Q: What does r2SCAN with independent particles and HSE06's gap, where absorption reaches 1 per μm give for enargite-type Cu3PS4 (on the r2SCAN structure) (remark: by direct transitions alone, 0.17 eV above the indirect gap)?
A: The calculated optical gap is 2.41 eV.